Computed values

Within r2SCAN, Pd5Sb3 in C2/c is found to have a calculated band gap of 0.00 eV.
Within PBEsol, Sb3Sc6Te6Tl2 in P-31m is found to have a K0 of 38 GPa.
Within r2SCAN, HoNi4Tl in F-43m is found to have a theoretical density of 11.72 g cm⁻³, an energy above the lowest-energy combination of other phases of 27 meV/atom and a total DOS at the Fermi energy of 0.70 per eV per atom.
MoN4Si2 in P63/mmc was studied in HSE06, where its calculated Eg^dir equals 2.59 eV and its bandgap calculated with spin–orbit coupling (SOC) equals 2.25 eV. In experiments on MoN4Si2 (P-6m2), the band gap is 1.94 eV (film, 2D layer grown by CVD).
HgIr2Se4 in Fd-3m was studied in r2SCAN, where its volume equals 22.1 Å3/atom.
Within r2SCAN, MoGaAl in Cmcm is found to have a modulus of rigidity of 109 GPa and a Young's modulus (Y) of 267 GPa.
Within r²SCAN+rVV10, Li2TeO4 in C2/c is found to have a calculated band gap of 2.94 eV.
Within r2SCAN, CaCd3S4 in Pm-3m is found to have a magnetic moment of 0.00 μB per atom.
Within r2SCAN, Lu2Mo3O12 in C2/c is found to have a theoretical density of 6.29 g cm⁻³, an energy above the lowest-energy combination of other phases of 8 meV/atom and a cohesive energy (E_coh) of 6.20 eV/atom.
Mg2O3Zn in P-3m1 was studied in r²SCAN+rVV10, where its energy above the lowest-energy combination of other phases equals 26 meV/atom.
orthorhombic PSi was studied in r²SCAN+rVV10, where its magnetic moment equals 0.00 μB per atom.
BiScTe3 in R3m was studied in r²SCAN+rVV10, where its formation energy per atom equals -0.83 eV/atom.